First-principles data

Calculations on an oxygen divacancy (V(O)–V(O)) in monoclinic HfO2 (charge +1, spin 1/2, on the O site with 4 Hf at a mean 2.20 Å and the O site with 3 Hf at a mean 2.08 Å, about C1 symmetry, nucleus: Hf with 6 O at 2.03 to 2.22 Å, with the most spin) with r²SCAN on HSE06 geometries (remark: hardly checked against measurements for such a metal; the orbital term is left out, and may be large; the isotropic part lacks core polarization) yield an isotropic ¹⁷⁷Hf hyperfine coupling a of 122 MHz and an axial ¹⁷⁷Hf hyperfine coupling b (A∥ = a + 2b) of 10.5 MHz.